First-principles data

ZrNiAsP (P4/nmm), interstitial He by r2SCAN (remark: in a cell of 16 atoms) -> binding energy E_b of one inserted He atom -2.38 eV, volume change on inserting one He atom 7.4 Å³
CaPdCu4 (F-43m), interstitial He by r2SCAN (remark: in a cell of 24 atoms) -> binding energy E_b of one inserted He atom -2.53 eV, volume change on inserting one He atom 12.4 Å³